r²SCAN+rVV10 run on Ba8As3P2 in P2/m, no. 10 finished: electrons outside the atoms per formula unit = 0.39